DFT results

With DFT (PBEsol), we obtain for HfO4Si (space group No. 65) a hole effective mass (harmonic mean over directions) of 1.690 m_0.

Calculations on a thin (11-20)-oriented layer of N2ScY (roughly 8 Å in thickness, outermost Sc sites occupied by Ga) with DFT (PBE) yield a theoretical Eg^dir of 1.363 eV.